Calculated properties

formula; symmetry; method; CBM effective mass [m_e]
Sr₂OCl₂; Cmmm, No. 65; DFT (PBE); 0.52